Calculations on the B–Cu complex (BGa–CuGa) in gallium arsenide (GaAs) (charge -2, atom: As with 1 B at 2.14 Å, 1 Cu at 2.38 Å and 2 Ga at 2.45 to 2.46 Å, 2.1 Å from the defect) with HSE06 ΔSCF on r²SCAN geometries (remark: such values missed their lab check; one k-point can split like atoms by about 0.3 eV) yield a core-level As 3d binding-energy shift (relative to the perfect crystal) of -0.74 eV.